First-principles data

| Crystal | Symmetry | System | Theory | Remark | Total spin magnetic moment of the cell [μB] | Highest spin magnetic moment among all atomic sites [μB] |
|---|---|---|---|---|---|---|
| AlSeAt | C2/m, monoclinic | neutral At interstitial (Atᵢ), 36-atom cell | DD-PBE0 | - | 1 | 0.365 |
| ordered Cs₁.₅K₀.₅AuP | Pm, monoclinic | neutral P vacancy (V_P) (site 1 of 2), 32-atom cell | r²SCAN+D4 | doubtful: the moment doesn't fit the electron count, so bands are partly filled on this k-mesh | 0.501 | 0.024 |
| rocksalt quicklime | - | Sc substitutional on Ca (Sc_Ca), 12.5% Sc | HSE | doubtful | 0.250 | 0.114 |
| Si₂Se | - | Bi substitutional on Se (Bi_Se) in a sheet, 1 in 16 | r²SCAN | - | 1 | 0.321 |